monoclinic HfO2 (P21/c), Sc on Hf's site next to Sc on Hf's site, charge -1, spin 1/2, about C1 symmetry, nucleus: O with 2 Hf at 2.03 to 2.11 Å and 1 Sc at 2.06 Å, 2.81 Å from the atom with the most spin / PBEsol on HSE06 geometries (remark: this charge is never the stable one) / isotropic hyperfine interaction with the oxygen-17 nucleus: -4.97 MHz / anisotropic part b of the ¹⁷O hyperfine interaction (A∥ = a_iso + 2b): -11.7 MHz / ¹⁷O quadrupole coupling constant: -1.26 MHz / ∫(ρ↑ − ρ↓) dV over the atom's Voronoi cell: 0.076 electrons
Si-site vacancy in the interface region of SiO2 on a 4H-SiC(11-20) substrate, 0.7 Å into 4H-SiC from interface 1, site bonded to 3 C + 1 O / HISS (remark: one site in one model; a metastable level in HSE06; the same calculation in HSE06 missed its lab check) / E(-2/-3) − EV in terms of the 4H-SiC valence band edge: 3.51 eV